First-principles data

## Mg5Y (Cmmm), [001]–[100] shear strain: +1.2%
MEAM (force field) results
frequency of the lowest Γ-point optical mode (negative values denote imaginary frequencies): 111.0 1/cm

## TiSnS2Te2 (P3m1)
optPBE-vdW results
DOS within ~0.2 eV of EF: 0.295 states/eV per atom
G_Hill: 14.31 GPa
Young's modulus E in the Hill approximation: 36.48 GPa
elastic tensor component C11: 82.26 GPa
elastic tensor component C12: 28.27 GPa
elastic tensor component C13: 10.36 GPa

## VHgBr4 (C2/m)
TASK results
remark: not the ground state
largest atomic spin magnetic moment: 2.738 μ_B

## Ge3C (P3m1), -0.8% biaxial strain in the (10-10) plane
HSE06 results
calculated E_gap: 0.00 eV

## AgGa2BiSe2 (I-4m2)
LDA results
remark: doubtful: it includes the strain energy of another functional's geometry
heat of formation: -0.14 eV per atom

## Li2TlGaTe4 (I-4)
mBJ results
calculated direct band gap: 1.536 eV

## MgPt6Ga (P4/mmm)
MACE-MPA-0 (machine-learned potential) results
heat of formation: -0.52 eV per atom

## Ti2RuAgAl2 (P-6m2)
HSE06 results
remark: doubtful: it includes the strain energy of another functional's geometry
heat of formation: -0.41 eV per atom

## Zr4Au (I4/mmm)
r2SCAN results
density: 8.531 g cm⁻³
⟨dNN⟩: 3.060 Å
unit cell dimension a: 3.228 Å
lattice constant c: 21.00 Å
avg. NN distance at the Au site (12 neighbors): 3.064 Å

## GaAl4N2As3 (I-4m2)
r2SCAN results
density: 4.243 g cm⁻³
⟨dNN⟩: 2.163 Å
unit cell dimension a: 3.665 Å
lattice constant c: 25.08 Å
avg. NN distance at the As site (4 neighbors): 2.376 Å

## SnGeSeTe (R3m), (0001) biaxial strain, ε = +3%
HISS results
calculated direct band gap: 0.818 eV

## SrAs2O6 (C2/m), cell parameters taken from SrV2O6
HSE06 results
calculated direct band gap: 3.938 eV